r2SCAN run on TiMnGa2 [P4/mmm, tetragonal] finished: highest magnetic moment on any atom = 3.55 μB, Js = 0.59 T, magnitude of the spin polarisation of the Fermi-level density of states = 15 %, FM stabilisation energy against the most favourable competing order = 46 meV per magnetic atom